Calculations on orthorhombic FeCs<sub>3</sub>Se<sub>3</sub> (space group Cmce) with r²SCAN+rVV10 yield a shortest Fe–Se bond length of 2.38 Å and a shortest Cs–Se bond length of 3.50 Å.

Calculations on monoclinic GaHgNaBr<sub>4</sub> (space group C2/m) with r²SCAN+rVV10 yield a shortest Ga–Br bond length of 2.29 Å, a shortest Na–Br bond length of 2.84 Å and a shortest Hg–Br bond length of 3.38 Å.

Calculations on C10H9CuN2O8 (space group P-1) with r²SCAN+rVV10 yield a shortest H–O bond length of 0.97 Å, a shortest N–H bond length of 1.03 Å, a shortest H–C bond length of 1.08 Å, a shortest C–O bond length of 1.22 Å, a shortest N–C bond length of 1.33 Å and a NN C–C separation of 1.38 Å.

With r2SCAN, we obtain for Ca8Cu2Au (space group Cm) a shortest Ca–Cu bond length of 2.92 Å and a shortest Ca–Au bond length of 3.05 Å.

With r2SCAN, we obtain for SrAgAu2Zn (space group I-4m2) a shortest Ag–Au bond length of 2.72 Å, a shortest Au–Zn bond length of 2.72 Å and a shortest Sr–Au bond length of 3.30 Å.

Calculations on Nb2MoO6 (space group P2/c) with r²SCAN+U yield a shortest Nb–O bond length of 1.94 Å and a shortest Mo–O bond length of 2.11 Å.

With r2SCAN, we obtain for rhombohedral ScLaS<sub>2</sub> (space group R-3m) a shortest Sc–S bond length of 2.63 Å and a shortest La–S bond length of 2.93 Å.

Calculations on rhombohedral Zn<sub>3</sub>FeSc<sub>2</sub> (space group R-3m) with r2SCAN yield a NN Zn–Zn separation of 2.58 Å, a shortest Fe–Zn bond length of 2.59 Å and a shortest Sc–Zn bond length of 3.01 Å.

With r²SCAN+rVV10, we obtain for rhombohedral InH<sub>3</sub>Br<sub>6</sub> (space group R-3) a shortest H–Br bond length of 1.69 Å and a shortest In–Br bond length of 2.69 Å.

With r2SCAN, we obtain for La2IrPt3Ga4 (space group P-4m2) a shortest Pt–Ga bond length of 2.51 Å, a shortest Ir–Ga bond length of 2.52 Å and a shortest La–Pt bond length of 3.28 Å.

Calculations on MgCuAl (space group Imma) with r2SCAN yield a shortest Cu–Al bond length of 2.53 Å and a shortest Mg–Cu bond length of 2.88 Å.

With r2SCAN, we obtain for hexagonal MnScSi (space group P-62m) a shortest Mn–Si bond length of 2.52 Å and a shortest Sc–Si bond length of 2.78 Å.